Simulation summary

The etch step (*N)2(*NH)SiF + CF4(g) → (*N)2SiF2 + *NH(CF3) (CF4 breaking the Si-N back bond (to *NH)) on β-Si3N4(0001) at surface densities of 6.0 F nm⁻² and 6.0 NH nm⁻² (periodic slab with a lateral area of 1.50 nm²) was studied in transition-state theory on HSE06-D3(BJ)//r2SCAN+rVV10 with a CCSD(T) cluster correction (remark: r2SCAN+rVV10 missed its lab check on barriers; a structure isn't fully relaxed), where its base-10 logarithm of the reaction rate in s⁻¹ per unoccupied site, starting from the gaseous reactant at 1 Torr and 25 °C equals -83.4, its base-10 logarithm of the reaction rate in s⁻¹ per unoccupied site, starting from the gaseous reactant at 1 Torr and 250 °C equals -46.9, its base-10 logarithm of the reaction rate in s⁻¹ per unoccupied site, starting from the gaseous reactant at 1 Torr and 600 °C equals -27.3, its decadic logarithm of the barrier-crossing rate constant in s⁻¹ from the adsorbed state at 25 °C equals -75.7 and its decadic logarithm of the barrier-crossing rate constant in s⁻¹ from the adsorbed state at 250 °C equals -38.4.